DFT results

## the reaction acac* + CH3OH* → Hacac* + CH3O* on Ir(100), Hacac: acetylacetone (enol), acac: acetylacetonate
rev-vdW-DF2 results
remark: not checked against measurements
reaction energy relative to isolated adsorbed species, without coadsorbate interactions: -0.35 eV